Crystal & Symmetry & Method & Calculated E$_g$ (direct) [eV] & Calculated band gap with SOC [eV] \\
\hline
CaAu(SeO3)2 & C2/c & hybrid DFT (HSE06) & 2.36 & 2.29 \\